Compound; Symmetry; Case; Method; Computed band gap [eV]
Pb2Cu2Mg3P4; P-3m1, trigonal; -; HSE; 0.00
Cu4SmLaMg2; P-6m2, hexagonal; ε_[0001] = +0.5%, uniaxial; GGA-PBEsol; 0.00
NiCo3; P63/mmc, hexagonal; uniaxial strain ∥ [1-100]: -2.4%, transverse dimensions constant; r²SCAN; 0.00
HgZnCdMgTe4; Pmm2, orthorhombic; ε_[010] = -2%, uniaxial; HSE; 1.41